DFT results

According to r2SCAN+rVV10, the reaction Zr-O + H2S → Zr-SH + H-O of one molecule with one Zr-O bond in ZrO₂ in non-crystalline form (reactant complex, one representative bond of original length 2.18 Å between the attacked Zr (bound to 7 O) and the leaving O (bound to 3 Zr, at 102° and 103° to the bond)) (remark: a learned potential made the glass; other bonds change too) has a Bader atomic charge Q of the attacked zirconium centre of 2.64 e, a Bader charge q(O) of the leaving atom of -1.29 e, an AIM charge on the sulfur atom from the reactant molecule of 0.09 e and a partial charge (Bader) on the transferred H of -0.14 e.